Calculated properties

We ran r2SCAN ΔSCF on r2SCAN+rVV10 geometries on a surface Al atom (bonded to 3 O, and to N of the adsorbate; 0.3 Å above the adsorbate-free surface's top heavy atom) beside intact adsorbed MeNH2 on bare, unpassivated (0001) surface of the α polymorph of Al₂O₃ (at a coverage of 0.73/nm²) and found that its core-level Al 2p3/2 binding-energy shift (relative to the substrate's own line) is -0.40 eV, its initial-state part of the Al 2p3/2 shift (relative to the substrate's own line) is -0.81 eV and its final-state (screening) part of the Al 2p3/2 shift (relative to the substrate's own line) is 0.41 eV.
We ran binary-encounter-Bethe (BEB) theory on G0W0 levels//ωB97X-D3(BJ) on gaseous AlMe2Br (name: bromodimethylaluminium) (remark: not checked against measurements) and found that its electron energy at the peak of the ionization cross section is 64 eV.
When a defect pair of Ti at the Ga position and Ca at the Ga position in monoclinic Ga₂O₃ (charge +1, spin 1/2, on the Ga site with 6 O at a mean 2.00 Å and the Ga site with 6 O at a mean 2.00 Å, about C1 symmetry, nucleus: Ca with 6 O at 2.14 to 2.30 Å, part of the defect, 2.3 Å from the atom with the most spin) is calculated with PBEsol on HSE06 geometries (remark: the sign means little, as η is near 1), the quadrupole coupling eQVzz/h of ⁴³Ca is -3.34 MHz.
We ran hybrid DFT (HSE06) on a substitutional Cd impurity in cubic diamond (C) (charge +1, spin 3/2, about Td symmetry, nucleus: Cd with 12 C at 1.92 to 2.58 Å, part of the defect, 1.92 Å from the atom with the most spin) (remark: the isotropic part lacks core polarization) and found that its isotropic ¹¹¹Cd hyperfine coupling a is 452 MHz and its axial ¹¹¹Cd hyperfine coupling b (A∥ = a + 2b) is 0.00 MHz.